We ran PBE0-D3(BJ) on r²SCAN+rVV10 geometries on the reaction Al-O + HF → Al-F + H-O of one molecule with one Al-O bond in Al2O3 in the amorphous state (at one 1.88 Å bond picked for a low transition state, with the attacked Al bonded to 5 O, and the leaving O to 3 Al at angles of 94° and 131° to the bond) (remark: not checked against measurements; a learned potential made the glass; other bonds change too; the search is unsure in glasses with a metal) and found that its energy of the molecule beside the bond before it reacts (relative to the free gas and the empty glass) is -0.46 eV.
When the reaction Si-H + NH3 → Si-NH2 + H2 of one molecule with one Si-H bond in amorphous SiC:H with a hydrogen content of 42 at.% (simulation cell Si40C44H60) (at one 1.5 Å bond picked for a low product, with the attacked Si bonded to 1 H and 3 C, and the leaving H to 1 Si) is calculated with rev-vdW-DF2 on r²SCAN+rVV10 geometries (remark: not checked against measurements; the glass is a bond-switching model; other bonds change too), the energy of the molecule beside the bond before it reacts (relative to the free gas and the empty glass) is 0.67 eV.
When the reaction Sr-O + H2O → Sr-OH + H-O of one molecule with one Sr-O bond in SrTiO3 in the amorphous state (at one 2.63 Å bond picked for a low transition state, with the attacked Sr bonded to 7 O, and the leaving O to 1 Ti and 3 Sr at angles of 90°, 118° and 145° to the bond) is calculated with rev-vdW-DF2 on r²SCAN+rVV10 geometries (remark: not checked against measurements; a learned potential made the glass; other bonds change too; the search is unsure in glasses with a metal), the energy of the molecule beside the bond before it reacts (relative to the free gas and the empty glass) is -0.93 eV.
When the reaction B-N + HF → B-F + H-N of one molecule with one B-N bond in amorphous SiBCN with 8 at.% H (Si28B24N54C8H10 model) (at one 1.43 Å bond picked as typical, with the attacked B bonded to 3 N, and the leaving N to 3 B at angles of 111° and 123° to the bond) is calculated with PBE0-D3(BJ) on r²SCAN+rVV10 geometries (remark: not checked against measurements; the glass is a bond-switching model; this glass's gap and easiest reactions may be those of defects), the energy of the molecule beside the bond before it reacts (relative to the free gas and the empty glass) is -0.75 eV.
When the reaction Si-H + H2 → Si-H + H2 of one molecule with one Si-H bond in a-SiCN:H with 39 at.% H (modeled as Si36N22C28H54) (at one 1.48 Å bond picked for a low transition state, with the attacked Si bonded to 1 H and 3 C, and the leaving H to 1 Si) is calculated with r²SCAN+rVV10 (remark: not checked against measurements; the glass is a bond-switching model), the energy of the molecule beside the bond before it reacts (relative to the free gas and the empty glass) is 0.20 eV.
When the reaction Si-H + HF → Si-F + H2 of one molecule with one Si-H bond in hydrogenated amorphous silicon (a-Si:H) containing 10% hydrogen (H12Si108 supercell) (at one 1.5 Å bond picked as typical, with the attacked Si bonded to H at 1.50, Si at 2.30, Si at 2.30 and Si at 2.36 Å, and the leaving H to 1 Si) is calculated with r²SCAN+rVV10 (remark: not checked against measurements; a learned potential made the glass; some cells of the glass have a lower form), the energy of the molecule beside the bond before it reacts (relative to the free gas and the empty glass) is -0.42 eV.
When the reaction Si-O + NH3 → Si-NH2 + H-O of one molecule with one Si-O bond in SiO2 in the amorphous state (at one 1.61 Å bond picked as typical, with the attacked Si bonded to 4 O, and the leaving O to 2 Si at an angle of 158° to the bond) is calculated with PBE0-D3(BJ) on r²SCAN+rVV10 geometries (remark: not checked against measurements; a learned potential made the glass; other bonds change too), the energy of the molecule beside the bond before it reacts (relative to the free gas and the empty glass) is -0.62 eV.
When the reaction Si-O + HCl → Si-Cl + H-O of one molecule with one Si-O bond in amorphous Si36F8O68 representing fluorosilicate glass (SiOF) with 7 at.% F (at one 1.63 Å bond picked for a low transition state, with the attacked Si bonded to 4 O, and the leaving O to 2 Si at an angle of 132° to the bond) is calculated with PBE0-D3(BJ) on r²SCAN+rVV10 geometries (remark: not checked against measurements; the glass is a bond-switching model), the energy of the molecule beside the bond before it reacts (relative to the free gas and the empty glass) is -0.45 eV.